Computed values

| crystal | case | theory | remark | result |
|---|---|---|---|---|
| Ru substituted for Si at the (211) twin boundary of C11b-type MoSi2 | preferred segregation site, areal solute density 1/0.85 nm⁻² | DFT-r2SCAN | may not be fully relaxed | distance between the ruthenium solute and its closest silicon neighbor 2.29 Å; distance between the ruthenium solute and its closest molybdenum neighbor 2.62 Å; net Bader charge of the Ru solute -1.49 e; atomic magnetic moment of the Ru solute, Hirshfeld partitioning 0.00 μB; Voronoi volume of the Ru solute 13.7 Å^3 |
| In-Ga-Zn oxide (amorphous, 4:2:3 metal atomic ratio) | O atom (neighbours Zn at 1.96 Å (which has 3 O), Zn at 2.00 Å (4 O), In at 2.16 Å (5 O), In at 2.20 Å (4 O); 2.58 Å from the defect) at an O vacancy (charge 0; the missing O was bonded to 2 In and 1 Zn; nearest metals In at 1.8 Å, Zn at 2.0 Å, In at 2.1 Å, In at 3.5 Å and Ga at 3.5 Å) | r2SCAN ΔSCF | not checked against measurements; a learned potential made the glass | O 1s core-level binding energy shift relative to the O average in the defect-free film 0.26 eV |